Relaxed structures from a DFT study of Au on B's site at the As core of the 30° Shockley partial in BAs (F-43m)

They can include metastable forms and reference structures, such as a clean host or a free molecule. Learned potentials proposed many of the starting structures, and made any amorphous part.

Carriers that the clean core traps (288 As and 288 B atoms, charge -2), relaxed in r2SCAN:
576
Lattice="18.0959 -16.6167 0.8433 17.1672 16.6167 -0.6945 0 0 13.5337" pbc="T T T"
As 10.554 7.946 -0.266
B 12.528 8.634 -0.168
B 24.261 8.657 -0.21
B 14.572 3.1 -0.054
As 14.525 5.174 -0.112
As 20.4 5.182 -0.092
B 16.481 5.865 -0.091
B 22.338 5.884 -0.137
As 16.466 7.938 -0.104
As 22.321 7.948 -0.146
B 18.422 8.628 -0.099
As 12.546 10.718 -0.147
As 18.431 10.701 -0.076
B 14.522 11.398 -0.085
B 20.385 11.392 -0.096
As 18.51 2.414 -0.019
B 20.444 3.113 -0.046
As 14.571 13.473 -0.017
As 20.421 13.465 -0.042
B 16.544 14.167 0.008
As 16.668 -0.351 0.088
B 12.749 0.324 0.094
B 18.596 0.342 0.066
B 22.655 -2.407 0.223
As 10.817 -0.377 0.151
B 10.919 -2.449 0.255
As 24.71 -5.856 0.379
B 9.038 -5.227 0.408
As 9.006 -3.17 0.402
As 26.687 -3.019 0.422
As 7.092 -5.911 0.501
B 26.682 -5.132 0.471
B 5.202 -2.463 0.61
As 5.314 -0.375 0.74
B 28.706 -2.375 0.774
B 3.391 0.337 0.806
As 34.764 -0.355 0.972
B 32.85 0.352 1.019
As 3.557 2.422 0.999
B 5.56 3.1 1.075
As 28.851 -0.295 1.155
As 5.598 5.18 1.153
B 29.113 3.186 1.295
As 29.139 5.234 1.323
B 7.583 5.848 1.317
B 25.252 5.92 1.443
As 25.24 7.969 1.449
B 9.566 8.658 1.39
As 9.623 2.343 1.496
As 27.18 2.524 1.487
As 11.559 5.159 1.497
As 23.322 5.199 1.541
As 13.515 7.941 1.541
As 21.435 2.423 1.646
B 11.591 3.077 1.567
B 23.359 3.131 1.583
As 17.47 5.175 1.61
B 13.525 5.861 1.559
B 19.417 5.867 1.6
As 19.398 7.935 1.588
B 15.481 8.629 1.583
B 21.343 8.627 1.559
As 15.495 10.705 1.608
As 21.345 10.69 1.579
B 17.459 11.395 1.625
B 21.533 0.351 1.729
As 15.575 2.41 1.661
B 17.519 3.104 1.66
As 17.502 13.47 1.686
B 19.461 14.165 1.675
B 17.749 -13.475 1.844
As 13.75 -0.359 1.795
As 19.601 -0.348 1.761
As 25.397 -0.294 1.752
B 9.79 0.293 1.817
B 15.68 0.338 1.765
As 15.791 -14.173 1.854
As 17.798 -11.403 1.906
B 19.762 -10.714 1.923
As 19.78 -8.639 1.949
B 15.867 -7.944 1.945
As 15.85 -5.876 1.933
B 17.797 -5.185 1.922
As 11.902 -3.132 1.943
As 17.752 -3.114 1.872
B 13.834 -2.431 1.883
B 19.697 -2.421 1.87
B 13.914 -10.697 1.957
As 13.92 -8.634 1.975
B 21.745 -7.952 1.991
As 21.738 -5.873 1.973
B 11.944 -5.201 1.986
B 23.701 -5.174 2.035
As 23.667 -3.093 1.965
B 25.619 -2.357 2.021
As 25.695 -8.667 2.139
B 10.024 -7.969 2.07
As 10.011 -5.917 2.074
B 8.051 -2.525 2.142
As 27.677 -5.857 2.208
B 6.119 -5.241 2.222
B 27.165 0.571 2.173
As 6.131 -3.188 2.265
B 29.663 -5.194 2.376
As 29.705 -3.114 2.45
B 31.708 -2.441 2.526
As 8.075 -0.535 2.535
As 2.394 -0.357 2.488
B 0.469 0.346 2.54
B 6.264 0.322 2.455
As 31.899 -0.355 2.695
B 30.024 0.349 2.776
As 6.534 2.38 2.775
As 30.08 2.452 2.927
B 28.169 5.927 3.034
B 8.567 3.019 3.094
B 26.207 3.29 3.138
As 8.574 5.127 3.058
As 26.207 5.295 3.131
As 10.552 7.946 3.118
B 10.55 5.847 3.152
B 22.343 5.877 3.245
As 22.322 7.939 3.237
B 12.526 8.635 3.217
B 24.267 8.631 3.173
As 12.543 10.721 3.24
As 12.621 2.392 3.304
As 24.325 2.461 3.278
B 14.572 3.1 3.328
B 20.45 3.109 3.336
As 14.524 5.173 3.27
As 20.403 5.178 3.29
B 16.48 5.865 3.292
As 16.465 7.937 3.279
B 18.42 8.627 3.284
As 18.428 10.699 3.306
B 14.519 11.399 3.303
B 20.381 11.39 3.288
As 20.413 13.463 3.343
B 18.614 0.342 3.446
B 24.361 0.37 3.39
As 18.515 2.413 3.362
As 14.564 13.475 3.373
B 16.538 14.167 3.396
As 18.704 -14.179 3.521
B 20.683 -13.484 3.543
As 10.842 -0.378 3.539
As 16.681 -0.351 3.466
As 22.477 -0.336 3.459
B 12.771 0.321 3.48
B 14.847 -13.464 3.573
As 14.881 -11.396 3.628
As 20.735 -11.41 3.614
B 16.831 -10.707 3.608
As 16.843 -8.636 3.632
B 18.798 -7.947 3.636
As 18.785 -5.876 3.623
B 14.869 -5.188 3.624
B 20.739 -5.186 3.645
As 14.825 -3.119 3.577
As 20.695 -3.114 3.588
B 10.922 -2.458 3.642
B 16.762 -2.424 3.551
B 22.641 -2.407 3.61
B 22.713 -10.729 3.677
As 11.003 -8.644 3.741
As 22.734 -8.645 3.699
B 12.945 -7.946 3.678
As 12.928 -5.884 3.667
B 24.708 -7.955 3.796
As 24.712 -5.858 3.762
B 9.048 -5.267 3.801
As 9.02 -3.223 3.793
As 26.701 -3.033 3.799
As 7.095 -5.931 3.885
B 26.688 -5.139 3.852
B 5.191 -2.463 3.994
B 27.227 0.567 3.997
B 28.734 -2.392 4.136
As 5.265 -0.366 4.12
B 3.361 0.342 4.203
As 34.748 -0.355 4.376
As 28.982 -0.318 4.416
B 32.825 0.35 4.428
As 3.549 2.428 4.387
B 5.553 3.107 4.459
As 5.595 5.184 4.539
B 29.133 3.193 4.644
As 27.212 2.516 4.716
As 29.146 5.238 4.694
B 7.581 5.85 4.702
B 9.565 8.659 4.775
As 9.627 2.342 4.884
B 11.596 3.074 4.95
As 11.559 5.157 4.88
As 23.319 5.198 4.934
B 13.525 5.859 4.942
B 25.25 5.918 4.857
As 13.515 7.938 4.923
As 25.241 7.965 4.855
B 21.342 8.623 4.941
As 25.523 -0.279 5.012
As 15.579 2.41 5.042
As 21.431 2.423 5.038
B 17.522 3.104 5.041
B 23.354 3.132 4.974
As 17.471 5.175 4.992
B 19.417 5.866 4.981
As 19.397 7.934 4.97
B 15.481 8.627 4.966
As 15.496 10.702 4.991
As 21.342 10.685 4.961
B 17.458 11.392 5.009
B 15.695 0.338 5.145
B 21.515 0.349 5.137
As 17.499 13.465 5.069
B 19.455 14.163 5.059
As 15.784 -14.174 5.244
B 17.745 -13.476 5.232
As 13.773 -0.361 5.172
As 19.592 -0.349 5.163
B 9.83 0.292 5.235
As 17.796 -11.403 5.291
B 13.918 -10.694 5.336
B 19.761 -10.713 5.307
As 19.78 -8.638 5.332
B 15.868 -7.943 5.328
As 15.851 -5.876 5.316
B 17.797 -5.185 5.306
As 11.915 -3.141 5.323
As 17.752 -3.115 5.257
As 23.68 -3.082 5.343
B 13.844 -2.435 5.264
B 19.695 -2.421 5.256
As 13.922 -8.633 5.357
B 21.746 -7.949 5.375
As 21.741 -5.869 5.357
B 11.951 -5.211 5.37
B 23.707 -5.167 5.416
B 25.644 -2.345 5.385
As 25.694 -8.667 5.523
B 10.031 -7.989 5.457
As 10.024 -5.947 5.458
B 8.057 -2.576 5.53
As 27.674 -5.855 5.595
B 6.116 -5.251 5.601
As 6.12 -3.199 5.647
B 29.657 -5.188 5.766
As 29.692 -3.103 5.846
As 8.056 -0.566 5.828
B 6.238 0.323 5.835
B 31.688 -2.434 5.918
As 2.38 -0.358 5.874
B 0.473 0.348 5.923
As 31.801 -0.341 6.108
B 29.853 0.384 6.197
As 6.532 2.385 6.159
As 30.03 2.466 6.317
As 8.574 5.13 6.442
B 28.178 5.903 6.417
B 8.572 3.023 6.478
B 26.268 3.118 6.511
As 26.243 5.201 6.509
B 10.552 5.847 6.534
As 10.553 7.945 6.5
B 22.337 5.879 6.63
As 22.32 7.941 6.621
B 12.528 8.633 6.599
B 24.26 8.644 6.556
As 12.545 10.717 6.62
B 24.511 0.382 6.739
As 12.632 2.397 6.686
As 18.511 2.414 6.747
As 24.347 2.442 6.654
B 14.58 3.102 6.711
B 20.445 3.112 6.721
As 14.528 5.175 6.654
As 20.399 5.18 6.674
B 16.483 5.865 6.676
As 16.465 7.938 6.663
B 18.42 8.627 6.668
As 18.427 10.698 6.691
B 14.521 11.397 6.682
B 20.379 11.387 6.672
As 20.406 13.46 6.726
As 22.558 -0.337 6.82
B 18.601 0.341 6.833
As 14.568 13.472 6.75
B 16.54 14.167 6.775
As 18.706 -14.177 6.906
B 20.681 -13.479 6.93
B 16.762 -2.425 6.936
As 10.9 -0.382 6.921
As 16.676 -0.353 6.854
B 12.804 0.327 6.851
B 14.824 -13.471 6.961
As 14.871 -11.399 7.013
As 20.734 -11.406 6.999
B 16.826 -10.709 6.993
As 16.841 -8.637 7.016
B 18.797 -7.947 7.02
As 18.786 -5.874 7.007
B 14.87 -5.191 7.009
B 20.743 -5.183 7.028
As 14.827 -3.122 6.962
As 20.701 -3.109 6.97
B 10.94 -2.469 7.021
B 22.655 -2.407 6.99
B 22.712 -10.727 7.063
As 11.005 -8.663 7.128
As 22.733 -8.644 7.084
B 12.945 -7.955 7.063
As 12.93 -5.891 7.053
As 24.71 -5.856 7.146
B 24.707 -7.954 7.18
B 9.057 -5.298 7.169
B 26.682 -5.131 7.238
As 9.046 -3.272 7.163
As 26.686 -3.018 7.189
As 7.093 -5.928 7.267
B 5.182 -2.468 7.375
B 28.706 -2.374 7.541
As 5.231 -0.365 7.504
B 3.336 0.347 7.586
As 34.754 -0.355 7.74
B 32.844 0.353 7.786
As 3.545 2.43 7.772
As 28.851 -0.295 7.922
B 5.556 3.101 7.85
As 5.596 5.181 7.924
B 29.114 3.185 8.064
As 29.139 5.233 8.092
B 7.583 5.849 8.086
B 25.252 5.915 8.21
As 25.242 7.963 8.217
B 9.566 8.658 8.157
As 9.647 2.353 8.265
As 27.18 2.524 8.254
B 11.608 3.085 8.331
As 11.565 5.164 8.262
As 23.322 5.197 8.308
B 13.529 5.864 8.325
As 13.517 7.942 8.307
B 21.344 8.626 8.325
As 21.345 10.689 8.344
As 15.58 2.411 8.428
As 21.435 2.422 8.413
B 17.522 3.105 8.426
B 23.359 3.13 8.35
As 17.472 5.175 8.377
B 19.418 5.867 8.366
As 19.398 7.935 8.355
B 15.482 8.63 8.35
As 15.494 10.705 8.375
B 17.457 11.394 8.393
B 19.453 14.164 8.444
As 19.602 -0.349 8.53
As 25.396 -0.294 8.52
B 15.695 0.339 8.533
B 21.533 0.35 8.497
As 17.497 13.469 8.454
As 15.788 -14.173 8.621
B 17.746 -13.474 8.612
As 17.753 -3.114 8.641
B 13.846 -2.435 8.648
B 19.697 -2.421 8.637
As 8.074 -0.57 8.581
As 13.774 -0.361 8.562
B 9.896 0.303 8.586
As 17.796 -11.402 8.674
B 13.915 -10.697 8.726
B 19.76 -10.712 8.692
As 13.92 -8.635 8.744
As 19.779 -8.638 8.717
B 15.867 -7.944 8.713
As 15.851 -5.876 8.702
As 21.737 -5.872 8.741
B 17.798 -5.185 8.69
As 11.919 -3.143 8.71
As 23.667 -3.093 8.732
B 10.032 -7.989 8.838
B 21.744 -7.951 8.76
As 10.025 -5.947 8.842
B 11.952 -5.212 8.753
B 23.7 -5.173 8.803
B 25.619 -2.357 8.788
As 25.695 -8.667 8.906
B 8.076 -2.579 8.859
B 27.165 0.571 8.941
As 27.677 -5.857 8.975
B 6.12 -5.245 8.984
As 6.131 -3.19 9.024
B 29.663 -5.194 9.143
As 29.704 -3.114 9.218
B 6.31 0.305 9.189
B 31.707 -2.441 9.294
As 2.37 -0.358 9.264
B 0.453 0.348 9.311
As 31.897 -0.355 9.464
B 30.023 0.349 9.545
As 6.556 2.371 9.538
As 30.079 2.452 9.696
As 8.579 5.129 9.824
B 28.169 5.927 9.806
B 8.583 3.02 9.862
B 26.207 3.291 9.907
As 26.207 5.295 9.901
B 10.555 5.85 9.918
As 10.554 7.948 9.885
B 24.268 8.632 9.939
As 24.325 2.461 10.046
As 14.527 5.175 10.037
B 22.343 5.878 10.012
As 16.466 7.938 10.046
As 22.324 7.941 10.003
B 12.528 8.636 9.984
As 12.543 10.722 10.007
As 12.628 2.398 10.071
As 18.515 2.414 10.131
B 14.577 3.103 10.095
B 20.45 3.109 10.103
As 20.404 5.179 10.058
B 16.483 5.866 10.059
B 18.421 8.629 10.05
As 18.43 10.701 10.073
B 14.52 11.399 10.07
B 20.383 11.392 10.054
As 14.564 13.475 10.141
As 20.418 13.464 10.106
As 16.68 -0.351 10.239
As 22.477 -0.336 10.227
B 12.779 0.326 10.231
B 18.614 0.342 10.216
B 24.361 0.37 10.158
B 16.538 14.167 10.165
As 18.7 -14.178 10.29
B 14.846 -13.464 10.342
B 20.679 -13.481 10.316
As 14.825 -3.119 10.348
B 16.762 -2.423 10.321
As 10.866 -0.379 10.301
As 14.88 -11.396 10.396
As 20.733 -11.408 10.383
B 16.831 -10.707 10.377
B 22.713 -10.73 10.447
As 16.843 -8.636 10.4
B 12.945 -7.946 10.448
B 18.797 -7.947 10.404
As 12.929 -5.884 10.439
As 18.784 -5.875 10.391
B 14.869 -5.188 10.394
B 20.739 -5.185 10.413
As 20.695 -3.113 10.356
B 10.934 -2.459 10.399
B 22.641 -2.407 10.378
As 11.003 -8.644 10.516
As 22.734 -8.645 10.468
As 24.712 -5.858 10.529
B 9.053 -5.268 10.544
As 9.034 -3.226 10.538
B 24.707 -7.955 10.563
As 7.098 -5.928 10.648
B 26.688 -5.139 10.619
As 26.701 -3.033 10.566
B 5.197 -2.462 10.756
B 27.226 0.567 10.765
B 28.734 -2.392 10.903
As 5.287 -0.367 10.884
B 3.369 0.34 10.954
As 34.746 -0.355 11.149
As 28.982 -0.319 11.184
B 32.824 0.35 11.198
As 3.555 2.423 11.151
B 5.566 3.09 11.23
As 5.601 5.175 11.304
B 29.132 3.194 11.413
As 27.212 2.516 11.484
As 29.145 5.239 11.464
B 7.585 5.848 11.468
B 9.566 8.659 11.542
As 11.564 5.163 11.646
B 25.25 5.923 11.624
As 25.24 7.972 11.624
As 9.644 2.349 11.651
B 11.602 3.084 11.717
B 23.354 3.134 11.741
As 23.32 5.201 11.701
B 13.528 5.863 11.709
B 19.418 5.868 11.748
As 13.518 7.941 11.69
As 19.399 7.937 11.737
B 15.483 8.629 11.733
B 21.345 8.629 11.707
As 21.348 10.693 11.726
As 25.523 -0.279 11.779
As 15.576 2.411 11.812
As 21.431 2.424 11.805
B 17.52 3.105 11.809
As 17.471 5.176 11.76
As 15.498 10.703 11.758
B 17.461 11.394 11.776
As 17.506 13.467 11.835
B 19.465 14.164 11.825
As 8.039 -0.541 11.879
As 13.751 -0.358 11.948
As 19.592 -0.348 11.931
B 15.681 0.339 11.915
B 21.514 0.35 11.905
As 15.784 -14.174 12.012
B 17.745 -13.476 12.001
As 17.75 -3.114 12.026
B 13.835 -2.431 12.034
B 19.694 -2.421 12.024
B 9.862 0.298 11.967
As 17.796 -11.403 12.059
B 13.918 -10.693 12.105
B 19.761 -10.713 12.076
As 13.921 -8.632 12.127
As 19.78 -8.638 12.1
B 15.867 -7.942 12.096
B 21.746 -7.949 12.143
As 15.85 -5.875 12.086
As 21.741 -5.869 12.124
B 11.945 -5.202 12.138
B 17.797 -5.184 12.074
As 11.905 -3.133 12.096
As 23.68 -3.082 12.11
B 10.024 -7.968 12.228
As 10.012 -5.916 12.231
B 23.707 -5.167 12.184
B 8.069 -2.527 12.244
B 25.644 -2.345 12.152
As 25.695 -8.668 12.289
As 27.674 -5.856 12.362
B 6.122 -5.237 12.365
As 6.14 -3.182 12.405
B 29.657 -5.188 12.533
As 29.692 -3.103 12.613
As 2.404 -0.358 12.639
B 6.339 0.306 12.61
B 31.689 -2.434 12.685
B 0.488 0.346 12.689
As 31.802 -0.342 12.877
As 6.555 2.371 12.927
B 29.853 0.383 12.965
As 30.03 2.465 13.084
B 8.576 3.023 13.243
As 8.578 5.129 13.207
B 28.175 5.911 13.185
B 26.268 3.12 13.278
As 26.242 5.204 13.276
B 10.553 5.849 13.301
As 24.348 2.443 13.421
B 24.511 0.382 13.506
As 12.62 2.395 13.457
As 22.559 -0.336 13.587
As 18.712 -14.18 13.671
B 14.824 -13.471 13.728
B 20.687 -13.483 13.695
As 14.819 -3.119 13.731
As 20.701 -3.109 13.736
B 16.757 -2.424 13.704
As 14.872 -11.399 13.78
As 20.738 -11.41 13.765
B 16.827 -10.709 13.76
B 22.715 -10.731 13.827
As 16.842 -8.637 13.783
As 22.735 -8.646 13.849
B 12.942 -7.949 13.83
B 18.798 -7.947 13.787
As 12.924 -5.884 13.821
As 18.786 -5.874 13.774
B 14.865 -5.188 13.776
B 20.743 -5.183 13.795
As 10.999 -8.65 13.896
B 24.708 -7.955 13.946
